Calculated properties

Q: What does DFT-r2SCAN give for Al2W3N6 [Cmcm]?
A: The calculated density is 9.91 g/cm^3, the energy relative to competing phases is 99 meV atom⁻¹ and the cohesive energy is 6.31 eV atom⁻¹.

Task: estimate the r2SCAN+U+rVV10 result for HfV3OF17 [Pc].
Answer: calculated density 4.05 g/cm^3 and energy relative to competing phases 50 meV atom⁻¹

Q: What does r2SCAN+U+rVV10 give for triclinic Cu9O8(O2) [P-1]?
A: The calculated bandgap is 0.87 eV.

Q: What does DFT-r2SCAN give for cubic AgMoO3 [Pm-3m]?
A: The calculated density is 7.12 g/cm^3, the energy relative to competing phases is 145 meV atom⁻¹, the cohesive energy is 4.91 eV atom⁻¹ and the density of states at the Fermi level is 0.23 per eV per atom.